| Crystal | Symmetry | System | Theory | Remark | Result | experiment |
|---|---|---|---|---|---|---|
| Ni2Pd6Ag | P-6m2 | - | r²SCAN | - | Ni 3d partial density of states at the Fermi level per eV per Ni atom 0.53; Pd 4d partial density of states at the Fermi level per eV per Pd atom 0.65; Ag 4d partial density of states at the Fermi level per eV per Ag atom 0.040 | - |
| rhombohedral BaTiO$_{3}$(11-20) deposited on NbBO$_{4}$(100) | - | - | r2SCAN+rVV10 | - | interface dipole (ID) -1.91 eV | - |
| Zn$_{5}$SeS$_{4}$ | I-4m2 | manganese substitutional on zinc, site 4e, (x, y, z) = (0, 0, 0.2), μ limit with the lowest defect E$_{form}$ | r2SCAN with HSE06 band edges | further charges may be stable | E$_{form}$ at the VBM (q = +2) 0.75 eV; E$_{form}$ at the VBM (q = +1) 0.26 eV; E$_{form}$ at the VBM (q = 0) 0.17 eV | - |
| rhombohedral LAO | R-3c | magnesium substitutional on aluminum paired with a silicon substitutional on aluminum | PBE0 | a level of Mg_Al–Si_Al may be missing | (2+/+) charge transition level above the VBM 0.49 eV; (+/0) charge transition level above the VBM 0.57 eV | - |
| film of SiGe(110) on ZnSiAs$_{2}$(110) | - | - | HSE | not checked against measurements | VBO (SiGe − ZnSiAs$_{2}$) 0.50 eV; CBO (SiGe − ZnSiAs$_{2}$) -0.16 eV | - |
| Ba$_{4}$CaAg | P4/mmm | - | r²SCAN | - | main component V$_{zz}$ of the EFG tensor at Ca -0.95 ×10²¹ V/m²; Ca-site field-gradient asymmetry parameter 0.00; absolute value of the nuclear quadrupole coupling constant of calcium 0.939 MHz; highest pure quadrupole resonance frequency of calcium 0.201 MHz; main component V$_{zz}$ of the EFG tensor at Ag 1.17 ×10²¹ V/m²; Ag-site field-gradient asymmetry parameter 0.00 | - |
| yttrium oxytungstate (Y$_{2}$WO$_{6}$) | P2$_{1}$2$_{1}$2$_{1}$ | n-type carriers | r2SCAN + SOC | The electrons are so heavy that they may hop rather than move in bands, which the calculation assumes | S (900 K, doping 1e+18 cm⁻³) -762 μV/K; S (900 K, doping 1e+19 cm⁻³) -563 μV/K; S (900 K, doping 1e+20 cm⁻³) -365 μV/K; S (900 K, doping 1e+21 cm⁻³) -169 μV/K | - |
| Mg$_{6}$GeO$_{8}$ | Fm-3m | aluminum substitutional on germanium, growth conditions giving the lowest defect formation energy | r2SCAN with HSE06 band edges | further charges may be stable | E$_{form}$ at the VBM (q = 0) 1.55 eV; E$_{form}$ at the VBM (q = -1) 3.37 eV | - |
| NiPdPt2 | P4/mmm | - | r²SCAN | - | main component V$_{zz}$ of the EFG tensor at Pd -0.09 ×10²¹ V/m² | - |
| C$_{17}$H$_{12}$N$_{2}$O | P-1 | - | r2SCAN+rVV10 shifted to the HSE06 gap | - | calculated energy difference ΔE (absorption onset minus band gap) 0.12 eV | - |
| Ti$_{2}$IrPt | P4/mmm | 193Ir Mössbauer spectroscopy | r²SCAN | - | ΔE$_{Q}$(Ir) 0.69 mm/s; main component V$_{zz}$ of the EFG tensor at Ir 4.44 ×10²¹ V/m²; Ir-site field-gradient asymmetry parameter 0.00 | - |
| zinc(II) oxide (ZnO) | R3m | - | GW (G0W0 from r2SCAN) | - | calculated electronic band gap 3.07 eV | ZnO (phase not stated): band gap = 3.37 eV (intrinsic ZnO) |
| α-quartz germania | - | phosphorus substitutional on germanium paired with an yttrium substitutional on germanium | PBE0 | the host may rearrange around P_Ge–Y_Ge(+2); Y_Ge can rearrange into a lower defect; the host may rearrange around Y_Ge(+1) | E$_{bind}$ for P$_{Ge}^{•}$ + Y$_{Ge}^{•}$ -> (P$_{Ge}$–Y$_{Ge}$)$^{••}$ (energy cost of separating the pair) 0.31 eV | - |
| Mg$_{3}$Nb$_{2}$O$_{8}$ | Cmce | niobium interstitial, growth conditions giving the lowest defect formation energy | r2SCAN with HSE06 band edges | - | formation energy ΔE$_{f}$ with the Fermi level at the center of the bandgap -0.11 eV | - |
| Fm-3m Ag(100) on I4mm Pb2ZrTiO6(110) [perovskite (100)] | - | - | r2SCAN+rVV10 with HSE06 band edges | this method failed a lab check: a barrier's change between two metals on one substrate | n-type Schottky barrier 0.43 eV; p-type Schottky barrier 2.68 eV | - |
| orthorhombic dicalcium silicide | - | silicon vacancy defect | HSE | further charges may be stable | (2+/+) charge transition level above the VBM 0.50 eV; (2+/+) charge transition level below the CBM 0.21 eV | - |